silica in P42/mnm, no. 136, rutile-type structure, in tension along [001], other stresses relaxed; r2SCAN meta-GGA; strain energy at 1% tensile strain: 1.5 meV/atom; strain energy at 2.5% tensile strain: 9.2 meV/atom; strain energy at 5% tensile strain: 34.6 meV/atom; strain energy at 7.5% tensile strain: 73.2 meV/atom; strain energy at 10% tensile strain: 122.2 meV/atom; strain energy at 12.5% tensile strain: 179.4 meV/atom
clean Pt(111), reaction WF5* → WF4* + F* (further dissociation; following WF6 → WF5* + F*; the grafted W is bonded to one Pt of the surface), 1.07 nm² cell; transition-state theory on RPBE//r2SCAN+rVV10 (remark: not checked against measurements; its electronic state is in doubt); log10(k/s⁻¹) at 100 °C: -3.2; log10(k/s⁻¹) at 200 °C: 0.1; log10(k/s⁻¹) at 300 °C: 2.1; log10(k/s⁻¹) at 400 °C: 3.6
niobium trialuminide in I4/mmm, no. 139, gallium replacing niobium (Ga_{Nb}); PBEsol on r2SCAN geometries (remark: not checked against measurements); heat of solution of gallium (references: bulk Ga and bulk Nb): 3.25 eV
TiSi2 in Cmcm, Ar migration by the interstitial mechanism, on the way Ar takes a site of Si and pushes that atom out; PBEsol on rescaled r2SCAN geometries (remark: not checked against measurements; the lowest interstitial has a host atom off its site, which may take a high barrier to reach; the small cell strains the interstitial, raising its energy; the small cell strains the saddle, raising its energy; one hop wasn't confirmed by a DFT saddle, so a barrier may be higher; a lower path may have been missed; reaching this path from the most stable site may cost more); activation energy for migration along [001] neglecting zero-point energy: 0.97 eV; Em along [001] (incl. r2SCAN ZPE): 0.95 eV
interstitially incorporated Au in amorphous TaN, relaxed from the largest voids, mean over sites; RPBE on r2SCAN geometries (remark: the same calculation in r2SCAN missed its lab check; a learned potential made the glass; an estimate, as the glass settled further at some sites; a lower path may be missing; single hops understate the barrier to diffusion); dissolution energy at the saddle point of the lowest-barrier hop, relative to bulk Au: 3.86 eV
AlInP2 in P-4m2, no. 115, iron replacing aluminum (Fe_{Al}), in the growth that favours it most, with chemical potentials relative to the elements of -0.14 eV for Fe and -0.74 eV for Al; r2SCAN with HSE06 band edges (remark: not checked against measurements); defect formation energy at the valence band maximum (q = +3): 2.30 eV; defect formation energy at the valence band maximum (q = +2): 1.72 eV; defect formation energy at the valence band maximum (q = 0): 1.42 eV; defect formation energy at the valence band maximum (q = -1): 2.53 eV; defect formation energy at the valence band maximum (q = -2): 4.70 eV; ΔHf (EF = E_VBM + Eg/2): 1.40 eV
P-doped amorphous SiO2 (PSG) with eight Si atoms for every P atom (simulation cell Si32P4O74), reaction P-O + H2S → P-SH + H-O of one molecule with one P-O bond, at one 1.58 Å bond picked as typical, with the attacked P bonded to 4 O, and the leaving O to 2 P at an angle of 132° to the bond, in the product; r2SCAN+rVV10 (remark: the glass is a bond-switching model); net atomic charge on the attacked P (Bader): 3.33 e; q_Bader(leaving O): -1.44 e; Bader charge q of the S from the incoming molecule: -0.34 e; net atomic charge of the transferred H from Bader analysis: 0.68 e
decomposition of chemisorbed or physisorbed CH3NH to surface-bound CH2NH and H on Al/Ru-terminated RuAl(110); RPBE//rev-vdW-DF2; transition-state energy relative to the adsorbed reactant: 0.69 eV
amorphous InGaZnO4 of low density (5.53 g/cm³), In atom (bonded to 6 O; 3.33 Å from the defect) at two interstitial H from a split H2 (charge 0; as one H on metal and a hydroxyl; the metals nearest to either H are Zn at 1.6 Å, Ga at 2.4 Å, Zn at 2.5 Å, Ga at 2.6 Å and Zn at 2.7 Å); HSE06 on r2SCAN geometries (remark: such values missed their lab check, which had only other elements; a learned potential made the glass); ¹¹⁵In NQCC (C_Q): 145 MHz
abstraction reaction Cu(iPr-amd) + NH2 -> Cu(CH3CH(CH3)NC(CH2)NCH(CH3)CH3) + NH3 (gas phase), iPr-amd: N,N'-diisopropylacetamidinate; ωB97M-V//ωB97X-D3(BJ); κ_Eckart (highest TS, 100 °C): 1.4; κ_Eckart (highest TS, 200 °C): 1.3; κ_Eckart (highest TS, 300 °C): 1.2; κ_Eckart (highest TS, 400 °C): 1.1
γ-InSe (R3m) with N on 6.25% of the Se sites (1.1×10²¹ cm⁻³), bulk layered crystal, periodic array of neutral dopants, site beside 3 In (in its layer's upper half, along z), at the undoped r2SCAN+rVV10 lattice, site symmetry 3m, no spin-orbit coupling; r2SCAN on r2SCAN+rVV10 geometries (remark: not checked against measurements; another form is close in energy, and other methods may prefer it; its carriers are neither clearly free nor bound); magnetic moment per impurity atom: 0.99 Bohr magnetons; local magnetization on N: 0.44 Bohr magnetons; local magnetic moment on the neighbors of N: -0.02 Bohr magnetons
reactant complex of the gas-phase abstraction Ti(CH3)2Cp2 + O → Ti(CH2)(CH3)Cp2 + OH, triplet; ωB97X-D3(BJ); distance between the C and H atoms whose bond is broken in the reaction: 1.10 angstrom; MBO of the C–H bond that breaks in the reaction: 0.93; O–H distance (bond formed in the reaction): 2.49 angstrom; oxygen-hydrogen bond order from Mayer analysis for the bond that the reaction forms: 0.00
hydroxylated (0001) surface of hexagonal La2O3 with 10.0 OH groups per nm², surface O atom (bonded to 2 H and 2 La; donating an H bond to Cl, donating an H bond to O; 0.2 Å above the adsorbate-free surface's top heavy atom) beside intact adsorbed MoO2Cl2, coverage 0.83 per nm²; PBEsol ΔSCF on r2SCAN+rVV10 geometries (remark: its lab check passed, but had no case like this; one of several forms of this termination; the surface is metastable, as it has a lower form; partly dissociated, with a bond stretched by over 18%; the substrate's O line converged slowly; a bond of the surface opens; a little less sure, as it converged slowly); O 1s chemical shift referenced to the substrate's own O 1s line: 3.65 eV
am-Ta2O5 with a surface OH concentration of 4.7 per nm², surface O atom (bonded to Ta, and to Hf of the adsorbate; level with the adsorbate-free surface's top heavy atom) beside the adsorbed product of the step O-H* + O-Hf(NEtMe)3* → (O)2Hf(NEtMe)2* + HNEtMe (earlier: Hf(NEtMe)4 binds at O-H and loses NEtMe as HNEtMe), coverage 0.79 per nm²; HSE06 ΔSCF on r2SCAN+rVV10 geometries (remark: its lab check passed, but had no case like this; one small patch, and a learned potential made the glass; the surface is metastable, as it has a lower form; the product may have lower forms); EB(O 1s) (adsorbate-free surface E_vac = 0, calibrated to one experimental line): 534.73 eV; O 1s chemical shift referenced to the substrate's own O 1s line: -0.58 eV
Al2O3(1-102) (α phase, clean surface), ordered monolayer of the sulfonic acid C10H5F17O3S (R-SO3H → RSO3* + H*, R = 1H,1H,2H,2H-perfluorodecyl, H* on a surface anion), 2.74 molecules per nm², 2 per cell; rev-vdW-DF2 (remark: this kind of calculation missed its lab check; such changes were mostly too negative); work function shift relative to the uncoated surface, from the vacuum potential step in the absence of band bending: 0.19 eV
polar orthorhombic (Pca21) HfO2 with La on 12.5% of the cation sites and compensating vacancies on 3.12% of the O sites, with the dopants filling adjacent cation planes in turn, normal to the polar phase's b axis, stress-free, Hf28La4O62 cell, uniform polarization reversal with oxygen crossing the cation planes, through Pbcm; r2SCAN+rVV10 (remark: not checked against measurements; includes an atom's hop to another site); energy barrier to polarisation reversal, ΔEb: 134.1 meV per formula unit; ΔE(reversed − initial), same dopant site occupancy: 11.9 meV per formula unit; spontaneous polarisation along c, taken as half the switched charge: 65.0 μC/cm2